formula  symmetry  system  method  remark  result
amorphous In-Zn mixed oxide with a molar In-to-Zn ratio of 5:1  -  O atom (bonded to 3 In; 2.86 Å from the defect) at an O vacancy (charge +2; the missing O was bonded to 3 In; nearest metals In at 2.5 Å, In at 2.6 Å, In at 2.6 Å, In at 3.4 Å and In at 3.4 Å)  DFT (r2SCAN)  not checked against measurements; a learned potential made the glass; without the cell's charged background, about 0.2 eV higher per unit of positive charge; with the core hole its sign may differ  initial-state chemical shift of the O 1s binding energy from its mean in the defect-free film 0.14 eV; initial-state contribution to the O 1s binding energy shift, referenced to the same atom with no defect present 0.36 eV
monoclinic HfO2  P21/c, No. 14  Lu_{Hf}-S_{O} associate, charge 0, spin 1/2, on the O site with 3 Hf at a mean 2.08 Å, about C1 symmetry, nucleus: O with 3 Hf at 2.12 to 2.24 Å and 1 Lu at 2.29 Å, 2.89 Å from the atom with the most spin  hybrid DFT (HSE06)  this charge is never the stable one  isotropic hyperfine parameter a for ¹⁷O -14.9 MHz; ¹⁷O anisotropic HFCC A_aniso (A∥ = A_iso + 2A_aniso) -6.28 MHz; ¹⁷O quadrupole coupling constant 0.27 MHz; η 0.73; Voronoi spin population of the atom 0.042 electrons; atomic s spin population ρ_s (PAW sphere) 0.002 electrons
the reaction SiH3CH3* → CH3* + SiH3* on Si-terminated Mo3Si(110) precovered with 7.4 Br per nm²  -  1.35 nm² cell  harmonic transition-state theory on RPBE//rev-vdW-DF2  -  log10 of the probability of reaction per impinging gas molecule at 300 °C, provided the layer does not block it -27.5
F/AlN(0001) at θ = 0.75 F per surface Al  -  Cl atom (bonded to Al, and to Al of the surface; Cl-Al 2.39 Å, Cl-surface Al 2.24 Å) of intact adsorbed AlCl3, surface coverage 1.00 nm⁻²  PBEsol ΔSCF on r2SCAN+rVV10 geometries  not checked against measurements; the slab has an unscreened polarization field; partly dissociated, with a bond stretched by over 18%; at best metastable, as a reacted form is lower; a bond of the surface opens  Cl 2p3/2 core-level shift (CLS) from the line of Cl bound to Al in gas-phase AlCl3 -0.77 eV
bare W2N(001) crystallizing in the tetragonal β-Mo2N type  -  ordered monolayer of the thiol C8H18S (R-SH → RS* + ½ H2, R = octyl), molecular coverage 5.46 nm⁻², 1 per periodic cell  rev-vdW-DF2  this kind of calculation missed its lab check; such changes were mostly too negative  Φ_coated − Φ_uncoated -0.90 eV
RhSi  Pnma  randomly placed interstitial C atoms, 6.0 per 100 lattice sites  DFT (PBEsol)  the interstitials may not be on their most stable site; a cell changed shape, which a film might not allow  mass per unit volume 7.73 g/cm³; volumetric strain with respect to the ideal crystal with an equal number of sites (error bar of at least 0.5 percentage points) 5.2 %
gas-phase conversion of SiH3N(CH3)2 to SiH3Br via protonolysis by HBr with release of HN(CH3)2  -  -  ωB97X-D3(BJ)  -  interatomic distance R(Si-Br) of the newly created bond in the first product 2.21 Å; Mayer bond index for the Si-Br bond formed in the first product 1.13; first product's Hirshfeld charge on silicon 0.31 e; H-N distance (new bond, second product) 1.01 Å; Mayer bond order of the second product's new hydrogen–nitrogen bond 0.98
aqueous conversion of [MoO3(C7H4O3)(H2O)]²⁻ (distorted octahedral, singlet, ligand bound by 1 carboxyl O and 1 phenolic O) to [MoO3(C7H4O3)]²⁻ (trigonal bipyramidal, singlet, ligand bound by 1 carboxyl O and 1 phenolic O)  -  balanced by liquid water; ligand, in any protonation state: salicylate  PBE0-D3(BJ)/SMD//B3LYP-D4 with no outer waters  not checked against measurements  change in standard Gibbs free energy at 25 °C -15.4 kJ mol⁻¹
dissociation of adsorbed Si3H8 into adsorbed SiH3SiH2 and SiH3 on the Si-terminated (111) surface of C54 TiSi2 carrying 4.4 CH3CH(CH3)O per nm²  -  surface cell area 1.36 nm²  harmonic transition-state theory on rev-vdW-DF2  this method missed its lab check on clean surfaces' barriers; the layer has a lower arrangement that the search missed; the saddle has no imaginary mode on a rigid slab; the surface itself rearranges; counts from the reactant's rearranged layer; the top may be too high, as its layer is in a higher form than the reactant's; the search may have missed a lower arrangement of the layer  log10 of the probability of reaction per impinging gas molecule at 300 °C, provided the layer does not block it -26.2
wurtzite GaN  P63mc, No. 186  Cd_{Ga}-Vac_{N} associate, charge +2, atom: Ga with 3 N at 1.87 to 1.88 Å, 2.3 Å from the defect  r2SCAN ΔSCF  such values missed their lab check, which had only other elements  E_B(Ga 2p) − E_B(Ga 2p, perfect crystal) 1.62 eV; initial-state term of ΔE_B(Ga 2p) (defective minus perfect crystal) 1.79 eV; screening contribution to the Ga 2p binding-energy shift with respect to the pristine crystal -0.17 eV
gas-phase reaction Cu(acac)2 + Cl → Cu(CH3C(O)CHC(CH2)O)(acac) + HCl  -  acac: acetylacetonate  PBE0-D3(BJ)//ωB97X-D3(BJ)  the same calculation in ωB97M-V missed its lab check on activation energies  TS enthalpy relative to isolated reactants (triplet surface, T = 298 K) -36.4 kJ mol⁻¹
B-O bond-breaking reaction of water with the borosilicate glass model B(OH)2-OSi(OH)3 in aqueous solution  -  2 additional explicit water molecules, pure water, associative mechanism  ωB97M-V/SMD//B3LYP-D4  this method missed its lab check  relative Gibbs energy of the pre-reactive complex (25 °C, separated reactants as zero) 11.5 kJ mol⁻¹; free energy of the B–O bond-forming transition state TS1 relative to the isolated reactants at 25 °C 41.0 kJ mol⁻¹; relative Gibbs energy of intermediate 1 (adduct, 25 °C, separated reactants = 0) 40.1 kJ mol⁻¹; free energy at 25 °C of the second activated complex (3 hydrogen transfers) relative to the sum of the individual reactant free energies 72.2 kJ mol⁻¹; ΔG of the second intermediate vs. separated reactants (adduct, 25 °C) 59.4 kJ mol⁻¹; Gibbs free energy of the third intermediate (adduct) relative to the separated reactants at 25 °C 72.2 kJ mol⁻¹
a-SnO2 with interstitial H  -  E_F at CBM, ½H2 as reference state, 156-atom structure no. 2  HISS  a learned potential made the glass; not checked against measurements  E_form (q = +1, most stable site) -1.74 eV; defect formation energy at the lowest-energy site (q = -1, only the hydride counted for q = -1) 0.20 eV
In3AlAs4  P-43m  Bi on Al's site, an ordered alloy  r2SCAN+rVV10 with HSE06 band edges  spin-orbit coupling matters here, and is left out; a charge may not be stable  transition level ε(+1/+2) measured from the VBM 0.16 eV; transition level ε(+1/+2) measured down from the CBM 0.88 eV
short-circuited Fe(001)/KNbO3(001)/Fe(001) capacitor with a tetragonal P4mm film  -  NbO2-ended film 17 cation planes thick, bcc Fe electrodes in-plane matched to the film, abrupt single-domain, plane numbering increasing along P  r2SCAN+rVV10  not checked against measurements  out-of-plane polar cation–anion displacement δ_z in cation plane 7 0.09 Å; out-of-plane polar cation–anion displacement δ_z in cation plane 8 0.05 Å; out-of-plane polar cation–anion displacement δ_z in cation plane 9 0.09 Å; out-of-plane polar cation–anion displacement δ_z in cation plane 10 0.05 Å; out-of-plane polar cation–anion displacement δ_z in cation plane 11 0.09 Å; out-of-plane polar cation–anion displacement δ_z in cation plane 12 0.05 Å
(111)-oriented aluminum with 3.6 × 10¹⁴ chlorine atoms/cm² added to its bare surface  -  recoil ejection of Cl from the surface, kick along the outward normal to the Cl atom, which has 1 Cl-Al bond to the surface and is outermost, 0.83 nm² cell at 0 K, one trajectory after a recoil of 4.139 eV, the departing fragment being the kicked atoms with any ligands that hung on them, less any that have broken away  r2SCAN molecular dynamics  -  perpendicular kinetic energy of the ejecting fragment, t = 12.92 fs 3.26 eV; perpendicular kinetic energy of the ejecting fragment, t = 24.31 fs 2.23 eV; perpendicular kinetic energy of the ejecting fragment, t = 41.51 fs 1.03 eV; perpendicular kinetic energy of the ejecting fragment, t = 88.75 fs 0.19 eV; perpendicular kinetic energy of the ejecting fragment, t = 120.57 fs 0.28 eV
pristine (110) facet of GaP  -  reaction Bi(CH3)3(g) → Bi(CH3)2* + CH3* (dissociative adsorption; Bi(CH3)2 goes to the P atom and CH3 to the Ga atom) at two bonded surface atoms (bare Ga and bare P), 1.25 nm² supercell  r2SCAN+rVV10  not checked against measurements  E_ads before reaction (negative = bound) -0.97 eV; reaction energy ΔE (separated reactants → product) -1.64 eV
hexagonal Co  P63/mmc, No. 194  free-standing (0001) nanofilm (thickness 1.19 nm), 6-atomic-layer slab, ordered Cl adsorption on the top side at a coverage of 9.6 × 10¹⁴ atoms/cm²  RPBE on rescaled PBEsol geometries  -  density of states at the Fermi energy per conductor atom 0.842 states/(eV atom)
interstitial Cu near the interface of HfO2/SiO2 on Si(001) (model 2)  -  2.4 Å into the amorphous SiO2 from interface 3, the second interface of SiO2 with HfO2, bonded to 2 O at charge +1  hybrid DFT (HSE06)  one site in one model  total spin moment in charge state +1 0.00 μ_B; d_min of the Cu atom (bond to O, q = +1) 1.952 Å; intrinsic atomic orbital (IAO) partial charge of Cu in charge state +1 0.75 e
the gas-phase ion-pair formation e⁻ + CuCp(OH2) → CuCp⁻ + H2O⁺ + e⁻  -  -  CCSD(T)//ωB97X-D3(BJ)  not checked against measurements; a structure keeps a stray imaginary mode  thermodynamic threshold (T = 0 K) 12.73 eV
C-type O3Y2  -  Cu_{Y} defect, 6-coordinate Y site, mean Y–O bond length 2.28 Å, spin-only moments 2 μB (charge +2) and 1 μB (charge +1)  DD-r2SCAN  the same atoms are lower as another defect  generalized coordinate change ΔQ, charge states +2/+1 2.63 amu^½ Å; largest single-atom relaxation between charge states +2 and +1 0.16 Å
HfO4Zr  Cmmm, No. 65  Ag_{Hf} defect  DD-RSH-CAM  -  shortest Ag–O separation, defect charge -3 2.27 Å; displacement of Ag from the lattice site in charge state -3 0.02 Å
3C-SiC  F-43m  Sc on Si's site, 3C polytype, charge 0, spin 1/2, about C3v symmetry, nucleus: Si with 4 C at 1.88 to 1.89 Å, 3.57 Å from the atom with the most spin, mean of 3 alike  DD-PBE0 on HSE06 geometries  the isotropic part lacks core polarization  Si-29 contact hyperfine constant 0.82 MHz; ²⁹Si anisotropic HFCC A_aniso (A∥ = A_iso + 2A_aniso) -0.20 MHz
beta-Ga2O3  C2/m, No. 12  C_{O}-Fe_{Ga} associate, charge +1, spin 2, on the Ga site with 6 O at a mean 2.00 Å and the O site with 3 Ga at a mean 1.87 Å, about Cs symmetry, nucleus: Ga with 6 O at 1.93 to 2.08 Å, 3.08 Å from the atom with the most spin, mean of 2 alike  hybrid DFT (HSE06)  may be spin-contaminated; the isotropic part lacks core polarization  gallium-69 contact hyperfine constant 5.31 MHz; axial hyperfine coupling constant b of ⁶⁹Ga (with A∥ = a + 2b) 0.83 MHz